{"formula": "monoclinic hafnia", "case": "Ba_Hf-Sc_Hf complex", "xc": "HSE06", "remark": "the host may rearrange around Ba_Hf–Sc_Hf(-1)", "total magnetic moment in charge state -1 [Bohr magnetons]": 0}